Calculated properties

Calculations on monoclinic La3InSn3(001) surface in C2/m, no. 12 (d_slab = 14.7 Å) with r2SCAN+D3(BJ) yield a density of states N(E) averaged over approximately E_F ± 0.2 eV of 0.494 states/eV per atom.
Calculations on D019 Co3Pt in P63/mmc, no. 194 with HSEsol yield a density of states N(E) averaged over approximately E_F ± 0.2 eV of 0.319 states/eV per atom, a spin polarization P close to the Fermi level of -49.07 % and a highest spin magnetic moment among all atomic sites of 2.187 μB.
Calculations on substitutional Ag on the Pt site in cubic LiLaPtSn in F-43m, no. 216 (1-in-8 replacement) with PET-OMAD-S (machine-learned potential) yield an energy of substitution of 1.27 eV.
Calculations on monoclinic Co2PdPtNi5 in Cm, no. 8 with SevenNet-0 (machine-learned potential) yield a heat of formation of 0.04 eV per atom.
With r2SCAN+rVV10, we obtain for hexagonal Mo2STe3 in P-6m2, no. 187 an a of 3.442 Å and a unit-cell edge length c of 27.52 Å.
Calculations on substitutional Zr on the Ti site in hexagonal Ti2Nb2GaC3 in P63/mmc, no. 194 (x_Zr = 8.33%) with BEEF-vdW yield a density of states N(E) averaged over approximately E_F ± 0.4 eV of 0.459 states/eV per atom.
Calculations on monoclinic RbLi2AcBiSb in C2/m, no. 12 with r²SCAN yield a cell volume per atom of 33.0 Å³ per atom.
Calculations on hexagonal Ti2PBi in P63/mmc, no. 194 with r2SCAN+SOC yield a density of states N(E) averaged over approximately E_F ± 0.2 eV of 0.400 states/eV per atom.